SnTi₄O₁₀ (No. 2) / r2SCAN / crystallographic density D_x 4.83 g/cm3 / formation energy ΔE_cp relative to the most competing phases 30 meV/atom / crystal binding energy relative to isolated atoms 6.36 eV per atom
tau-Co₂₁V₂B₆ / r2SCAN / crystallographic density D_x 8.37 g/cm3 / formation energy ΔE_cp relative to the most competing phases 39 meV/atom / crystal binding energy relative to isolated atoms 5.19 eV per atom / DOS(E_F) 0.71 per eV per atom
Mg₂BaSi₂O₇ (No. 63) / r2SCAN+rVV10 / crystallographic density D_x 3.53 g/cm3 / formation energy ΔE_cp relative to the most competing phases 22 meV/atom / crystal binding energy relative to isolated atoms 6.13 eV per atom
Nb₂Hf₂C₃ (No. 166) / PBEsol / crystallographic density D_x 10.64 g/cm3 / formation energy ΔE_cp relative to the most competing phases 13 meV/atom / DOS(E_F) 0.26 per eV per atom
ordered Hf₀.₅Zr₁₃.₅Te₁₃ (No. 38) / r2SCAN / crystallographic density D_x 7.54 g/cm3 / formation energy ΔE_cp relative to the most competing phases 60 meV/atom / crystal binding energy relative to isolated atoms 5.00 eV per atom / DOS(E_F) 0.14 per eV per atom
CuCd24Be7Se32 (P-43m) / r2SCAN+rVV10 / crystallographic density D_x 5.50 g/cm3 / formation energy ΔE_cp relative to the most competing phases 44 meV/atom / crystal binding energy relative to isolated atoms 3.04 eV per atom
alpha-MnAs (P63/mmc) / r2SCAN / crystallographic density D_x 6.21 g/cm3 / formation energy ΔE_cp relative to the most competing phases -66 meV/atom / crystal binding energy relative to isolated atoms 3.50 eV per atom / DOS(E_F) 0.40 per eV per atom [observed: density 6.18 g/cm³]
IrFe₂ (No. 139) / r2SCAN / crystallographic density D_x 12.99 g/cm3 / formation energy ΔE_cp relative to the most competing phases 10 meV/atom / crystal binding energy relative to isolated atoms 5.64 eV per atom / DOS(E_F) 0.50 per eV per atom
Bi7AlGe8Te20 (P3m1), no spin / r2SCAN+D4 / crystallographic density D_x 6.86 g/cm3
TiScO (No. 156) / r2SCAN / crystallographic density D_x 4.41 g/cm3 / formation energy ΔE_cp relative to the most competing phases 166 meV/atom / crystal binding energy relative to isolated atoms 5.83 eV per atom / DOS(E_F) 0.67 per eV per atom
ZnCu₂GeTe₃S (No. 8) / r2SCAN+rVV10 / crystallographic density D_x 5.78 g/cm3 / formation energy ΔE_cp relative to the most competing phases 61 meV/atom / crystal binding energy relative to isolated atoms 3.34 eV per atom / DOS(E_F) 0.01 per eV per atom
chalcopyrite CdGeAs2 (I-42d) / r2SCAN / crystallographic density D_x 5.51 g/cm3 / crystal binding energy relative to isolated atoms 2.82 eV per atom [observed: density 5.6 g/cm³ (crystalline state)]